Computed values

Crystal & Case & Functional & Remark & Result \\
\hline
gaseous ZnCl2(PH3) & name: dichloro(phosphine)zinc & CCSD(T)//ωB97X-D3(BJ) & not checked against measurements; DFT may falsely share the charge between the ion's pieces & adiabatic ionisation potential (AIP) for forming the cation as weakly bound fragments 9.64 eV \\
gaseous MgClBr & name: bromochloromagnesium & CCSD(T)//ωB97X-D3(BJ) & not checked against measurements & IE_ad 10.80 eV; vertical electron affinity EA_v 0.51 eV; adiabatic electron affinity 1.11 eV; vertical detachment energy of the anion 1.87 eV \\
gaseous WCl4(NCMe) & name: (acetonitrile)tetrachlorotungsten & ωB97M-V//ωB97X-D3(BJ) & not checked against measurements & IE_ad 7.49 eV \\
gaseous WOCl3(NHMe2) & name: trichloro(dimethylamine)oxotungsten & ωB97M-V//ωB97X-D3(BJ) & not checked against measurements & IE_ad 7.78 eV \\
gaseous CoOI & name: iodooxocobalt & PBE0-D3(BJ)//ωB97X-D3(BJ) & not checked against measurements & IE_ad (rearranged cation structure) 9.40 eV; adiabatic electron affinity 2.75 eV \\
gaseous SF5Br & name: bromopentafluorosulfur & B2GP-PLYP-D3(BJ)//ωB97X-D3(BJ) & - & IE_ad 11.01 eV \\
gaseous C4H2F3 (SMILES F[C]1C=CC1(F)F) & - & ωB97M-V//ωB97X-D3(BJ) & not checked against measurements & IE_ad 7.83 eV \\
gaseous CuF(OH) & name: fluoro(hydroxo)copper & PBE0-D3(BJ)//ωB97X-D3(BJ) & not checked against measurements; a ground state's spin is unsure & IE_ad 11.07 eV \\
gaseous Co(tBu-dad) & name: (1,4-di-tert-butyl-1,4-diazabutadiene)cobalt & ωB97M-V//ωB97X-D3(BJ) & not checked against measurements; a ground state's spin is unsure & IE_ad 5.20 eV; adiabatic electron affinity 0.80 eV; vertical detachment energy of the anion 0.96 eV \\
gaseous GeF3Cl & name: chlorotrifluorogermane & r2SCAN-D4//ωB97X-D3(BJ) & not checked against measurements & IE_ad 12.57 eV; vertical electron affinity EA_v 0.29 eV; adiabatic electron affinity 1.81 eV; vertical detachment energy of the anion 3.69 eV \\
gaseous CH2CH2P(O)(OH)2 & - & ωB97M-V//ωB97X-D3(BJ) & not checked against measurements & IE_ad (rearranged cation structure) 7.52 eV \\
gaseous WFCl & name: chlorofluorotungsten & ωB97M-V//ωB97X-D3(BJ) & not checked against measurements; a ground state's spin is unsure & IE_ad 8.48 eV; vertical electron affinity EA_v 1.14 eV; adiabatic electron affinity 1.54 eV; vertical detachment energy of the anion 2.08 eV \\
gaseous CH2Cl & name: chloromethyl radical & B2GP-PLYP-D3(BJ)//ωB97X-D3(BJ) & - & IE_ad 8.72 eV; adiabatic electron affinity 0.56 eV \\
gaseous SiF3SiF2 & - & ωB97M-V//ωB97X-D3(BJ) & not checked against measurements & IE_ad 8.12 eV \\
gaseous SiHBrI & name: bromoiodosilyl radical & PBE0-D3(BJ)//ωB97X-D3(BJ) & - & IE_ad 7.58 eV \\
gaseous MeNH2 & name: methylamine & r2SCAN-D4//ωB97X-D3(BJ) & - & IE_ad 8.69 eV \\